{"formula": "amorphous Ga-Zn mixed oxide with a molar Ga-to-Zn ratio of 1:1", "case": "O atom (bonded to 2 Ga and 1 Zn; 1.98 Å from the defect) at an O vacancy (charge +2; the missing O was bonded to 2 Ga and 1 Zn; nearest metals Ga at 1.8 Å, Zn at 2.5 Å, Ga at 2.6 Å, Ga at 2.7 Å and Ga at 3.4 Å)", "xc": "LAK on r²SCAN geometries", "remark": "such values missed their lab check; a learned potential made the glass; includes a lasting rearrangement of the glass", "¹⁷O C_Q [MHz]": 5.27}